Computed values

At the DFT-LDA level, CH4P2Te (space group P2_12_12) (under 0.5 GPa) shows a near-Fermi-level density of states (DOS, window half-width ≈ 0.4 eV) of 0.129 states/eV per atom. According to HISS, Gd6GeTe3Se2 (space group C2/m) (remark: not the ground state) has a near-Fermi-level density of states (DOS, window half-width ≈ 0.4 eV) of 0.326 states/eV per atom, a spin polarisation near the Fermi level of 7.97 % and a largest on-site spin moment of 7.148 μB. At the r2SCAN meta-GGA level, FeIr3 (space group Pm-3m) (-1.6% [001] uniaxial strain) shows a near-Fermi-level density of states (DOS, window half-width ≈ 0.4 eV) of 0.920 states/eV per atom, a largest on-site spin moment of 3.186 μB, a ΔE vs. the undeformed cell of 3.338 meV per atom and a σ_uniaxial (tensile > 0) of -4.749 GPa. According to DFT (PBEsol), PtNiSi2 (space group Pm) (+0.8% (001) biaxial strain) has a near-Fermi-level density of states (DOS, window half-width ≈ 0.4 eV) of 0.277 states/eV per atom, a ΔE vs. the undeformed cell of 1.481 meV per atom and a mean in-plane stress σ∥ (positive = tensile) of 2.252 GPa. According to optB86b-vdW, W5Si3 (space group I4/mcm) has a near-Fermi-level density of states (DOS, window half-width ≈ 0.4 eV) of 0.577 states/eV per atom. At the r2SCAN meta-GGA level, W5Se6Te4 (space group P-3m1) shows a near-Fermi-level density of states (DOS, window half-width ≈ 0.4 eV) of 0.381 states/eV per atom. At the HSE06 hybrid DFT level, Cu4SiGeTe6 (space group Cm) (-1.6% biaxial strain in the (100) plane) shows a near-Fermi-level density of states (DOS, window half-width ≈ 0.4 eV) of 0.093 states/eV per atom, a ΔE vs. the undeformed cell of 4.842 meV per atom and a mean in-plane stress σ∥ (positive = tensile) of -1.851 GPa. According to HSE06 hybrid DFT, LaZnHfAs3 (space group P2_1/m) (+2.4% [001] uniaxial strain) has a near-Fermi-level density of states (DOS, window half-width ≈ 0.4 eV) of 0.081 states/eV per atom.